First-principles data

Crystal & Symmetry & System & measured & Method & Result \\
\hline
orthorhombic ordered CdS₀.₂Se₀.₈ & Imm2 & bromine replacing selenium (site 1 of 2), 25% Br-doped & - & r2SCAN & computed largest eigenvalue gap in the neighborhood of the Fermi level 0.781 eV; computed E_LUMO − E_HOMO 0.000 eV \\
tetragonal ordered AlP₀.₇₅As₀.₂₅ & P-4m2 & neutral vacancy on the arsenic sublattice, biaxial ε_∥ = +1.5% on (001), 32 atoms/cell & - & r2SCAN & computed E_LUMO − E_HOMO 0.000 eV \\
(100)-oriented tetragonal ordered Si₂.₅Ge₁.₅C surface & I-4m2 & slab thickness = 5.4 Å & - & PBE & surface energy σ 0.98 J m⁻² \\
(100)-oriented orthorhombic ZrO₂ surface & Pca2₁ & slab thickness = 10.6 Å & bulk ZrO2 (phase not stated): band gap 5.8 eV & HSE06@PBE & computed VBM–CBM gap 5.63 eV \\